Q: What does BEEF-vdW give for Cu substituting for Ag in W4Ag (I4/m) (1 in 5)?
A: The ΔE$_{sub}$ is -0.79 eV.

Task: estimate the TASK result for a 2D form of Sn$_2$NiF$_6$ (P-3, trigonal) (1-layer slab).
Answer: largest on-site spin moment 1.781 μ_B

Q: What does MS1 give for scandium incorporated on the hafnium sublattice in Hf$_2$Si (I4/mcm, tetragonal) (site fraction 1/16)?
A: The DOS within ~0.4 eV of E$_F$ is 0.512 states/eV per atom.

Task: estimate the HSEsol result for BaYBi (I4/mmm).
Answer: calculated E$_g$ 0.00 eV

Task: estimate the DFT (r2SCAN) result for the (1 0 0) face of SrRhGa (P4/nmm, tetragonal) (t$_{film}$ = 4.4 Å).
Answer: average nearest-neighbour interatomic distance 2.606 Å, film thickness (nucleus to nucleus) 2.631 Å and min. internuclear distance 2.448 Å

Q: What does hybrid DFT (HSE06) give for the (001) surface of Sc2IrO6 (P42/mnm) (4.7 Å film)?
A: The work function Φ is 3.78 eV.

Q: What does HISS give for a neutral vacancy on the rhodium sublattice in MgRh$_2$Si (Cmcm, orthorhombic) (supercell size: 24 atoms)?
A: The DOS within ~0.4 eV of E$_F$ is 0.327 states/eV per atom.

Task: estimate the DFT-PBEsol result for Sr3CoC3PN2 (Pm) (remark: doubtful: the cell and its end members may not have kept one structure).
Answer: mixing enthalpy with respect to P63/m Sr$_3$CoC$_3$N$_3$ and P63/m Sr$_3$CoC$_3$P$_3$ 12.29 meV per atom